Q: What does r2SCAN meta-GGA give for La2PtAu (space group P2_1/m, #11)?
A: The interband ε2 (0.5 eV) is 46, the interband ε2 (0.75 eV) is 29, the interband ε2 (1 eV) is 21, the interband ε2 (1.25 eV) is 19, the interband ε2 (1.5 eV) is 16 and the interband ε2 (2 eV) is 9.7.

Task: estimate the r2SCAN meta-GGA result for ZrTi2Pd (space group P4/mmm, #123).
Answer: interband ε2 (3 eV) 14 and interband ε2 (5 eV) 10